According to HISS, P on Si's site near the interface of nitrided SiO2 on the polar faces of 4H-SiC (d = 0.7 Å into 4H-SiC, interface 1, 4H-SiC (0001) (Si face)/nitrided SiO$_{2}$) (remark: one site in one model; one charge is only metastable; the same calculation in HSE06 missed its lab check) has an ε(+1/-1) − E$_{VBM}$, 4H-SiC of 3.69 eV.